According to HSE06-D3//r²SCAN+rVV10, CF2/Si(111)-(2×2) adatom/rest-atom reconstruction (bare) (not dissociated, surface concentration 0.65E14 cm-2) (remark: the same calculation in r2SCAN+rVV10 missed its lab check; the gap nearly closes, so it's sensitive to the cell and method; at best metastable, as a reacted form is lower in r2SCAN+rVV10) has an Ead (negative values indicate attraction to the surface) of -1.87 eV.
According to ωB97M-V/SMD//B3LYP-D4, Hf–N bond breaking by HF(aq) aided by H3O⁺(aq) at an oxidized hafnium nitride surface (cluster model: HfF3-NHHf(OH)3) (explicit solvation by 3 extra waters, 1 molar etchant in preassociated form, bond from metal to entering group formed first) (remark: this method missed its lab check; includes the metal's uptake of water; the metal may hold too few waters; forms with a further bridge, which can be much lower, were left out) has a ΔG of the reactant complex vs. separated reactants (25 °C) of -233.4 kJ/mol, a Gibbs free energy of the first transition state (Hf-F bond formation) relative to the separated reactants at 25 °C of -204.5 kJ/mol, a relative free energy of the pre-cleavage intermediate carrying a new non-aqua ligand on the metal (25 °C, sum of isolated reactants set to zero) of -271.5 kJ/mol, a relative free energy of TS2 at 25 °C (Hf-N cleavage, separated reactants taken as zero) of -222.7 kJ/mol and a Gibbs energy ΔG of the post-reactive complex relative to the reactants at infinite separation (25 °C) of -349.3 kJ/mol.
At the PBEsol on HSE06 geometries level, As on the N site neighboring an interstitial F atom in hexagonal gallium nitride (charge 0, spin 1/2, about Cs symmetry, nucleus: Ga with 3 N at 1.93 to 1.94 Å and 1 As at 2.30 Å, 2.3 Å from the atom with the most spin, mean of 2 alike) (remark: this charge is never the stable one; the isotropic part lacks core polarization) shows a gallium-69 contact hyperfine constant of -6.84 MHz and a dipolar hyperfine coupling T(⁶⁹Ga) (A∥ = A_iso + 2T) of 2.03 MHz.
At the r²SCAN+rVV10 level, an N atom (in C10H29N5Ta; bonded to 2 C and Ta, and to Si of the surface; N-C 1.50 to 1.51 Å, N-Ta 2.25 Å, N-surface Si 1.84 Å) of reacted Ta(NMe2)5 (split into C8H23N4Ta (on N and Si), H (on N) and C2H6N (on Si)) on clean β-Si3N4(0001) surface (adsorption density 0.67 nm⁻²) (remark: the surface is metastable, as it has a lower form; other products may be lower) shows a height along the surface normal, measured from the adsorbate-free slab's topmost heavy atom of 1.4 Å.
According to r2SCAN meta-GGA, an O atom (bonded to 2 In and 2 Zn at 2.06 to 2.16 Å) in amorphous In-Ga-Zn-O (In:Ga:Zn = 2:1:3) (defect-free quenched configuration #4) (remark: such values missed their lab check; a learned potential made the glass) has a C_Q(¹⁷O) of 6.19 MHz and a quadrupole asymmetry parameter η of 0.15.
According to LAK ΔSCF on r²SCAN geometries, an O atom (neighbours Ga at 1.92 Å (which has 4 O), Ga at 1.95 Å (4 O), Ga at 2.03 Å (5 O), In at 2.59 Å (6 O); 3.77 Å from the defect) at interstitial H (charge -1; as H on metal; nearest metals Ga at 1.5 Å, In at 2.7 Å, Ga at 2.8 Å, Ga at 3.5 Å and Ga at 3.6 Å) in amorphous InGaO_x (In/Ga = 1/2) (remark: not checked against measurements; a learned potential made the glass; usually not the lowest form at this charge; includes a lasting rearrangement of the glass; without the cell's charged background, about 0.2 eV higher per unit of positive charge) has an O 1s core-level binding energy shift relative to the O average in the defect-free film of 0.80 eV.
At the LAK with a full core hole on r²SCAN geometries level, a random O atom in amorphous InZnO_x (In/Zn = 2/1) (without defects) (remark: such values missed their lab check; a learned potential made the glass) shows an E_centroid (O K-edge XAS, 528–548 eV, 1 eV broadening, calibrated to expt. ZnO peak, avg. of the 9 sites bonded to 4 In) of 538.26 eV and an E_centroid (O K-edge XAS, 528–548 eV, 1 eV broadening, calibrated to expt. ZnO peak, avg. of the 4 sites bonded to 1 In + 3 Zn) of 538.45 eV.
According to r²SCAN with half a core hole, an O atom (neighbours Ga at 1.88 Å (which has 4 O), Ga at 1.88 Å (4 O), Ga at 1.94 Å (4 O); 2.22 Å from the defect) at an O vacancy (charge +2; the missing O was bonded to 2 In and 2 Ga; nearest metals Ga at 1.7 Å, Ga at 2.2 Å, In at 2.5 Å, In at 2.9 Å and Ga at 3.1 Å) in amorphous In-Ga oxide (In:Ga = 1:5) (remark: such values missed their lab check; a learned potential made the glass; includes a lasting rearrangement of the glass) has a chemical shift of the O K absorption edge onset vs. the same atom with the defect absent of 0.69 eV and an O K-edge absorption centroid shift relative to the same atom without the defect of -0.06 eV.
According to rev-vdW-DF2, the elementary step Al(N(CH3)2)2(Me-amd)* → Al(N(CH3)2)(Me-amd)* + N(CH3)2* over RuAl(110) with mixed Al/Ru termination (Me-amd: N,N'-dimethylacetamidinate) (remark: this method missed its lab check) has a forward activation barrier from the adsorbed reactant of 0.52 eV and a saddle-point energy with respect to the gaseous reactant of -2.16 eV.
According to HSE06 hybrid DFT, interstitial H near the interface of pseudomorphic Si on Si0.75Ge0.25(001) (4.1 Å into the Si0.75Ge0.25 from interface 1, 2 Si neighbours at charge +1, 1 Si at charge -1) (remark: one site in one model; this method missed its lab check) has an energy of the +1/-1 transition level relative to the valence-band edge of Si0.75Ge0.25 of 0.53 eV, a (+1/-1) charge transition level below the CBM of Si0.75Ge0.25 of 0.48 eV, a (+1/-1) charge transition level above the Si VBM of 0.69 eV and an energy from the +1/-1 defect level up to the conduction band minimum of silicon of 0.29 eV.
At the r2SCAN meta-GGA level, Ru-segregated Rh(111)/TiN(001) coincidence interface (Γ = 1/1.00 atoms/nm², 16:11 interface supercell, twisted by 4.3°, TiN lattice strained 2.4% and -0.8%) (remark: not checked against measurements; an idealized interface, with no sites tried inside the TiN; the host has moments that may be an artifact) shows a fracture-surface segregation energy of a solute in Rh, from a bulk substitutional site to the Rh fracture surface, negative if bound of -0.09 eV.
According to r²SCAN+rVV10, the band of the C-H stretch of CH bonded to two C (4 modes per cell) at the reacting site after the step aniline → NHPh* + H* (aniline dissociates at a bond to H) on bare Cu(111) (0.9 nm² cell) (remark: not checked against measurements; the product may have lower forms) has an out-of-plane IR intensity per cell of 1.8 km/mol.
According to r2SCAN meta-GGA, W diffusion along the coincidence interface of Ru(0001) with Ta-terminated WC-type TaN(0001) (matched at 16:13 surface cells, rotated by 13.9°, TaN strained by 2.2% and 2.2%) (remark: this method missed its lab check; an idealized interface) has a relative energy of substitutional W, referenced to the most stable W state there of 0.00 eV.
According to r²SCAN+rVV10, a C atom (bonded to 3 H and Ga, and to Al of the surface; C-Ga 2.10 Å, C-surface Al 2.08 Å) of intact adsorbed GaMe3 on F-covered AlN(0001) (3 F per 4 topmost Al) (adsorption density 1.00 nm⁻²) (remark: the slab has an unscreened polarization field; at best metastable, as a reacted form is lower; a bond of the surface opens) has a shortest C-H bond distance of 1.09 Å, a longest C-H bond distance of 1.11 Å and a height along the surface normal, measured from the adsorbate-free slab's topmost heavy atom of 0.4 Å.
At the PBEsol at r²SCAN's lattice level, a vacancy on the As sublattice neighboring an interstitial H atom in CuAu-I ordered In0.5Ga0.5As in P-4m2 (In and Ga in alternate (001) planes (the real alloy is mostly random), charge +2, C2v symmetry, local vibrational mode: the 2nd highest of 3, a bend or wag of H across its bonds to In and In) (remark: the structure may be metastable in r2SCAN) shows a harmonic vibrational frequency (64-site supercell, single k-point) of 659 cm^-1.
At the PW6B95-D3(BJ)//ωB97X-D3(BJ) level, PtCl2(CO)2 + HBr → PtHBrCl2(CO)2 (gas phase, oxidative addition) (remark: the same calculation in ωB97M-V missed its lab check on activation energies) shows an enthalpic barrier at 298 K from infinitely separated reactants along the singlet reaction path of 165.3 kJ/mol.